First-principles data

formula  system  functional  remark  result
Ge(001)-(2×1) with all other surface sites capped by Cl  reaction Si3H8(g) → Si2H5* + SiH3* (dissociative adsorption) at the two atoms of one dimer (bare Ge and bare Ge), surface supercell of 2.56 nm²  transition-state theory on HSE06-D3(BJ)//r2SCAN+rVV10 with a ωB97M-V cluster correction  r2SCAN+rVV10 missed its lab check on barriers; one fragment hasn't reached its own site  log10 of the rate of crossing the barrier in s⁻¹ (from the gas at 1 Torr, per free site, 400 °C) 4.0; log10 of the rate of crossing the barrier in s⁻¹ (from the gas at 1 Torr, per free site, 500 °C) 3.4; log10 of the rate constant of crossing the barrier in s⁻¹ (from the adsorbed state, 300 °C) 7.8; log10 of the rate constant of crossing the barrier in s⁻¹ (from the adsorbed state, 400 °C) 8.4; log10 of the rate constant of crossing the barrier in s⁻¹ (from the adsorbed state, 500 °C) 8.8
Cl/Si(100)-(2×1) with Cl-Si-Si-Cl dimers  etch step Cl2(g) → Cl (held as an anion, near the surface but with no covalent bond to it) + Cl (on the site's own Si and its neighbour Si), with the surface's Si-Si (the named bond) parted (the first reaction of Cl2 near the Si-Si dimer bond of (*Si)2(*SiCl)SiCl; biaxially strained by -2%), in-plane cell area of 1.14 nm²  transition-state theory on RPBE//r2SCAN+rVV10  r2SCAN+rVV10 missed its lab check on barriers; another bond may react more easily  log10 of the rate of crossing the barrier in s⁻¹ (from the gas at 1 Torr, per free site, 25 °C) -22.1; log10 of the rate of crossing the barrier in s⁻¹ (from the gas at 1 Torr, per free site, 250 °C) -11.6; log10 of the rate of crossing the barrier in s⁻¹ (from the gas at 1 Torr, per free site, 600 °C) -5.8
hydroxylated α-cristobalite SiO2(101) (single silanols, 4.9 OH/nm²)  reaction O-ZnCl* + H2O → O-Zn(OH)* + HCl (co-reactant's ligand exchange; following O-H* + ZnCl2 → O-ZnCl* + HCl; the grafted Zn is bonded to one O and one OH of the surface), simulation cell of area 1.63 nm²  transition-state theory on r2SCAN+rVV10  this method missed its lab check on barriers; the products lie above the transition state  log10 of the rate of crossing the barrier in s⁻¹ (from the gas at 1 Torr, per free site, 300 °C) -0.6; log10 of the rate of crossing the barrier in s⁻¹ (from the gas at 1 Torr, per free site, 400 °C) -0.3; log10 of the rate constant of crossing the barrier in s⁻¹ (from the adsorbed state, 100 °C) -4.7; log10 of the rate constant of crossing the barrier in s⁻¹ (from the adsorbed state, 200 °C) -1.2; log10 of the rate constant of crossing the barrier in s⁻¹ (from the adsorbed state, 300 °C) 1.1; log10 of the rate constant of crossing the barrier in s⁻¹ (from the adsorbed state, 400 °C) 2.7